Simulation summary

According to r2SCAN, GaP (F-43m) with B on 3.12% of the Ga sites (7.7×10²⁰ cm⁻³) (periodic array of neutral dopants, at the undoped r2SCAN lattice, no spin-orbit coupling) (remark: not checked against measurements) has a doped-to-undoped conduction band velocity ratio at the filling level for one electron per dopant, corrected for supercell band folding of 0.95, a conduction-band unfolding weight at the nominal Fermi energy for one electron per impurity of 83 %, a boron admixture in the conduction band at the level reached if each dopant gave one electron of 3.0 % and a contribution of the replaced host atom to the conduction band before doping, at the Fermi level for one electron per dopant of 1.9 %.
According to LAK on r2SCAN geometries, cubic BN (F-43m) with O on 1.56% of the N sites (1.3×10²¹ cm⁻³) (periodic array of neutral dopants, at the undoped r2SCAN lattice, no spin-orbit coupling) (remark: not checked against measurements; the mass is rough, as the band is strongly mixed) has a band velocity at EF normalised to the undoped value after correction for band folding by the dopant array of 0.97.